RPBE//rev-vdW-DF2 run on reaction Ta(NH3)(Cp)* → Ta(NH2)(Cp)* + H* on N-terminated ε-TaN(10-11) (remark: this method puts whole depositions too far uphill) finished: reaction energy relative to isolated adsorbed species, without coadsorbate interactions = -1.68 eV
rev-vdW-DF2 run on α-cristobalite SiO2(101) with 4.9 single silanols per nm², band of the bend of OH bonded to Hf and Si (the higher in wavenumber of 2 such; one mode per cell) at the reacting site before the step Hf-O-H* + SiMe3(NMe2) → Hf-O-SiMe3* + HNMe2 (earlier: HfCl4 binds at O-H and loses Cl as HCl, then H2O replaces the grafted group's Cl with OH, releasing HCl (three times)), 1.6 nm² cell (remark: not checked against measurements) finished: IR band intensity per simulation cell (electric field along the surface normal) = 0.1 km/mol
ωB97M-V/SMD//B3LYP-D4 run on transition state in the aqueous cleavage of the Ge-Ge bond of Ge(GeH3)(OH)2-GeH3 (a cluster model of germanium) by water, no further explicit waters, etchant at 1 mol/L, direct path with no adduct; at this point: Ge-O forms, Ge-Ge breaks and H transfer finished: Wiberg bond index of the Ge–Ge bond to the leaving group = 0.23, partial charge on the central Ge from IAO population analysis = 1.26 e, intrinsic atomic orbital (IAO) charge of the departing germanium = -0.33 e, WBI of the forming Ge–O bond = 0.44
DD-r2SCAN run on 3C-CSi, Mn at the Si position, net spin 4 μB at charge -1 and 5 μB at charge -2 (remark: such values missed their lab check) finished: vertical defect-to-conduction-band transition energy, initial charge -2 = 0.65 eV, Eem for hole capture at q = -2 (vertical, if radiative) = 1.95 eV
DFT (r2SCAN) run on amorphous oxide with a metal composition of In:Ga:Zn = 2:3:1, O atom (bonded to 2 In and 1 Ga; 3.21 Å from the defect) at an O vacancy holding one H (charge +1; as H on metal; the missing O was bonded to 2 In and 2 Ga; nearest metals Ga at 1.9 Å, Ga at 2.2 Å, In at 2.4 Å, In at 2.4 Å and Zn at 3.5 Å) (remark: such values missed their lab check; a learned potential made the glass) finished: ¹⁷O C_Q = 3.57 MHz, electric field gradient asymmetry parameter = 0.48
DFT (r2SCAN) run on a-InGaO (In:Ga = 1:1), O atom (bonded to 2 In and 1 Ga; 2.60 Å from the defect) at an O vacancy holding two H (charge 0; as two H on metals; the missing O was bonded to 3 In and 1 Ga; nearest metals In at 1.9 Å, In at 2.1 Å, Ga at 2.4 Å, In at 2.5 Å and In at 3.9 Å) (remark: such values missed their lab check; a learned potential made the glass) finished: ¹⁷O C_Q = 4.78 MHz, electric field gradient asymmetry parameter = 0.39
DFT (PBEsol) run on interstitial Cl in a stack of monoclinic HfO2(001) between Ti3AlC(001) electrodes, 1.9 Å from the electrode's outer plane at interface 1, 7.5×10¹³ per cm² (remark: one site in one model; another form of the defect shifts it differently; the oxide holds a little charge at the Fermi level; only its sign was checked against measurements) finished: electron barrier shift (positive for an increase in effective work function) = -0.05 eV
rev-vdW-DF2 run on B adatom on the mixed Al/Rh-terminated RhAl(110) surface, 1.3 B atoms/nm², most stable site finished: largest atomic displacement in the host lattice = 0.10 Å, deformation energy E_def of the host lattice = 0.22 eV
hybrid DFT (HSE06) run on an O vacancy with added S near the interface of orthorhombic Hf0.5Zr0.5O2(100) on amorphous SiO2, 0.3 Å into the orthorhombic Hf0.5Zr0.5O2 from interface 1 (remark: one site in one model) finished: integrated spin density in charge state 0 = 0.00 μ_B, d(S–Si), shortest bond of the S atom, q = 0 = 2.034 Å, IAO-based partial atomic charge on S at total charge 0 = -0.42 e
r2SCAN ΔSCF run on alpha-Al2O3 [R-3c, No. 167], C–Hf defect pair (C_O–Hf_Al), charge +1, atom: O with 3 Al at 1.81 to 2.12 Å and 1 Hf at 1.97 Å, 2.0 Å from the defect (remark: such values missed their lab check) finished: O 1s core-level shift relative to the perfect crystal = 0.28 eV, O 1s initial-state CLS vs. defect-free bulk = 0.53 eV, final-state contribution to the O 1s core-level shift relative to the perfect crystal = -0.25 eV
r2SCAN with HSE06 band edges run on CuAu-ordered AlAs2Ga [P-4m2, No. 115], Ce at the Ga position, an ordered alloy (remark: less sure for a partly filled d or f shell; not checked against measurements) finished: ε(+/0) − Ev = 0.14 eV, Ec − ε(+/0) = 1.70 eV
hybrid DFT (HSE06) run on interstitial H near the interfaces of the Si(001)/SiO2/Hf0.5Zr0.5O2 stack, 2.1 Å into the amorphous SiO2 from interface 2, the first interface of SiO2 with Hf0.5Zr0.5O2, bonded to 1 O at charge +1, bonded to 1 Hf at charge -1 (remark: one site in one model) finished: integrated spin density in charge state +1 = 0.00 μ_B, d(H–O), shortest bond of the H atom, q = +1 = 0.981 Å, IAO-based partial atomic charge on H at total charge +1 = 0.39 e
PBEsol ΔSCF on r2SCAN+rVV10 geometries run on O(2×1)/Mo(110) with threefold-hollow adsorption at θ_O = 0.5, surface O atom (bonded to 3 Mo, and to Hf of the adsorbate; 0.1 Å above the adsorbate-free surface's top heavy atom; one of 2 alike) beside reacted Hf(NEtMe)4 (split into C9H24HfN3 (on Mo and O) and C3H8N (on Mo)), coverage 0.55 per nm² (remark: its lab check passed, but had no case like this; other products may be lower) finished: O 1s core-level binding energy (CLBE, Fermi-level reference, aligned to one measured peak) = 530.88 eV
G₀W₀@r2SCAN + r2SCAN relaxation energies run on MgZn3Se4 (magnesium zinc selenide) [P-43m, No. 215], Ru interstitial, an ordered alloy (remark: a lower state may be missing; less sure for a partly filled d or f shell; the host's gap may be too narrow; not converged with the cell's size; not checked against measurements) finished: ε(2+/+) − Ev = 1.38 eV
r2SCAN with HSE06 band edges run on zinc-blende SZn [F-43m, No. 216], K interstitial (remark: a lower state may be missing; a further charge may be stable) finished: q_max (stable charge states) = 1 e, q_min (lowest stable charge state) = 0.00 e
r2SCAN+rVV10 run on Re2 cluster adsorbed on clean NiAl(110), lowest form found, unreacted with the surface (remark: this method missed its lab check) finished: energy gain per atom on clustering of isolated adatoms (positive if clustering is favorable) = 0.74 eV, binding energy of one atom to the rest of the adsorbed cluster, relative to an isolated adatom (positive if bound) = 1.47 eV, energy per atom relative to the bulk metal = 3.12 eV, binding energy per atom relative to free atoms (positive = bound) = 4.84 eV
rev-vdW-DF2//r2SCAN+rVV10 run on NiF2(110), reaction NiI* + F* + SiI4(g) → NiI2* + SiFI3(g) at a top Ni atom (originally bonded to 5 F), 1.20 nm² cell (remark: not checked against measurements; its electronic state is in doubt) finished: reaction energy of the ligand uptake step = -0.15 eV
optB86b-vdW run on two WSSe layers sliding from AbA BcB to AbA CaC stacking, the top one S-W-Se and the bottom one Se-W-S from below, at -2% biaxial strain, sites lettered from the bottom, anions in capitals (remark: not checked against measurements; sensitive to the choice of valence shells) finished: Frenkel-Kontorova shear soliton energy = 1.021 eV/nm, FK-model line energy of a tensile stacking boundary = 1.603 eV/nm, width of a tensile domain wall in the Frenkel–Kontorova model = 7.03 nm
ωB97M-V//ωB97X-D3(BJ) run on gas-phase dissociation SeH(NEt2)⁺ → Se(NEt2) + H⁺ (remark: not checked against measurements; the ion is at best metastable) finished: ΔE_diss(0 K) = 8.66 eV
harmonic transition-state theory on optB88-vdW//rev-vdW-DF2 run on reaction IrCp(CO)2* → Ir(CO)2* + (Cp)* on Ir(211) precovered with 7.7 O per nm², 1.82 nm² cell (remark: the same calculation in rev-vdW-DF2 missed its lab check on clean surfaces' barriers; the barrier may be too high, as the path starts above the reactants' lowest state; no saddle was found on the path; may be too fast, as any rise to the separated fragments isn't counted) finished: log10(sr) at 300 °C, with sr the reactive sticking coefficient without blocking by the layer = 0.0
rev-vdW-DF2 run on surface step SiH3Cl* → SiH2Cl* + H* on the Si-terminated (011) facet of MnP-structured RhSi (axis convention b < a < c) at 12.6 Si/nm² precoverage, 1.58 nm² cell (remark: not checked against measurements; the search may have missed a lower arrangement of the layer) finished: reaction energy relative to isolated adsorbed species, without coadsorbate interactions = -0.75 eV
RPBE//rev-vdW-DF2 run on reaction Co(iPr-amd)2* → Co(iPr-amd)* + iPr-amd* on Si-terminated CoSi2(111) precovered with 5.4 Cl per nm², 1.49 nm² cell, iPr-amd: N,N'-diisopropylacetamidinate (remark: a lower path may have been missed; may be bound too weakly, as this method favours another spin) finished: transition-state level on the energy profile, with the gas-phase reactant as zero = 3.05 eV
PBE0-D3(BJ) on a saddle from the learned potential OrbMol-v2 run on gas-phase formation of MoH3(O)Cl and SiH3Cl from MoH2(O)Cl2 and SiH4 via ligand exchange (remark: not checked against measurements; DFT didn't confirm this saddle) finished: electronic energy of the singlet transition state relative to the separated reactants = 64.7 kJ mol⁻¹
ωB97X-D3(BJ) run on product complex of the gas-phase protolysis Mo(CH2CHCH2)Cp(CO)2 + H2O2 → Mo(OOH)Cp(CO)2 + CH3CHCH2, singlet finished: hydrogen–carbon distance for the bond that the reaction forms = 1.10 Å, H-C MBO (bond formed on reaction) = 0.96
binary-encounter-Bethe (BEB) theory on G0W0 levels//ωB97X-D3(BJ) run on gaseous AlCl2Br, name: bromodichloroaluminium (remark: not checked against measurements) finished: total electron-impact ionization cross section at 12 eV = 0.0993 Å², total electron-impact ionization cross section at 15 eV = 1.85 Å², total electron-impact ionization cross section at 20 eV = 5.37 Å², total electron-impact ionization cross section at 30 eV = 9.74 Å², total electron-impact ionization cross section at 50 eV = 12.9 Å², total electron-impact ionization cross section at 70 eV = 13.2 Å²
DFT (r2SCAN) run on a-GaZnO (Ga:Zn = 5:1), O atom (bonded to 3 Ga; 3.98 Å from the defect) at interstitial H (charge -1; as a hydroxyl; nearest metals Ga at 2.3 Å, Ga at 2.5 Å, Ga at 2.6 Å, Zn at 2.7 Å and Ga at 2.9 Å) (remark: not checked against measurements; a learned potential made the glass; metals trap two of the electrons; without the cell's charged background, about 0.2 eV higher per unit of positive charge; with the core hole its sign may differ) finished: initial-state chemical shift of the O 1s binding energy from its mean in the defect-free film = 0.06 eV, initial-state O 1s core-level binding energy shift relative to the same atom in the defect-free structure = 0.03 eV
RPBE//rev-vdW-DF2 run on CH2CH2OH on the Ru(0001) surface at a hexafluoroacetylacetonate precoverage of 1.3 nm⁻², 1.59 nm² cell, hfac: hexafluoroacetylacetonate (remark: the same calculation in rev-vdW-DF2 missed its lab check on clean surfaces) finished: ΔEf (vs. CH4(g), H2O(g), H2(g)) = 2.29 eV
LAK on r2SCAN geometries run on BAs (F-43m) with Te replacing 1.56% of the As atoms (5.7×10²⁰ cm⁻³), periodic array of neutral dopants, at the undoped r2SCAN lattice, no spin-orbit coupling (remark: not checked against measurements) finished: v_doped/v_undoped (band velocity at the Fermi surface, supercell folding corrected) = 0.99, unfolded-band spectral weight at kF = 94 %, Te-derived fraction of the band at the Fermi level EF = 5.5 %, wavefunction weight of the undoped band on the replaced atom at kF = 0.9 %
r2SCAN+rVV10 run on antipolar orthorhombic (Pbca) Hf0.5Zr0.5O2 with Ce on 12.5% of the cation sites, clamped to the polar phase's (001) plane at +2% biaxial strain, in its own lowest orientation, one quasi-random Hf14Zr14Ce4O64 cell finished: effective coordination number (ECN) of O = 3.4, mean O bond length = 2.169 Å
DD-r2SCAN run on periclase (MgO), Sn at the Mg position, net spin 1 μB at charge +1 and 0 μB at charge 0 (remark: one charge is never the lowest (negative U); such values missed their lab check) finished: E(q = +1, Req of q = 0) − E(q = +1, Req of q = +1) = 1.47 eV, electron–phonon coupling strength (Huang–Rhys factor) in charge state +1, from the geometry of charge state 0 = 19, effective phonon energy at charge +1, +1/0 configuration coordinate = 74 meV, E(q = 0, Req of q = +1) − E(q = 0, Req of q = 0) = 1.51 eV, electron–phonon coupling strength (Huang–Rhys factor) in charge state 0, from the geometry of charge state +1 = 19, effective phonon energy at charge 0, +1/0 configuration coordinate = 76 meV
DFT (r2SCAN) run on amorphous In-Zn oxide (In:Zn = 2:1), 18 non-hydroxyl O atoms (those within 4 Å of the defect) at an O vacancy holding two H (charge +2; as one H on metal and a hydroxyl; the missing O was bonded to 4 In; nearest metals In at 1.9 Å, In at 2.0 Å, In at 2.4 Å, In at 2.6 Å and In at 3.3 Å) (remark: not checked against measurements; a learned potential made the glass; includes a lasting rearrangement of the glass; without the cell's charged background, about 0.2 eV higher per unit of positive charge) finished: average initial-state O 1s BE shift vs. the same atoms in the defect-free cell = 0.17 eV
PBE0-D3(BJ)/SMD//B3LYP-D4 run on aqueous-phase splitting of the Ga(OH)2(H2O)-OZn(OH)(H2O)2 cluster at its Ga-O linkage by H3PO4 (model for IGZO, ITO and other In, Ga, Zn or Sn oxides), 3 further explicit waters, etchant at 1 mol/L, an alternative to the lowest path found, a path on which the metal first binds the new group (remark: this method missed its lab check; the metal has fewer neighbors than in many solids, so may react far more easily than its film; the metal may hold too few waters; ωB97M-V's barriers on metals are below measured ones; forms with a further bridge, which can be much lower, were left out) finished: Gibbs energy of activation at 25 °C taken as the largest increase from the reactants or any preceding minimum = 49.3 kJ mol⁻¹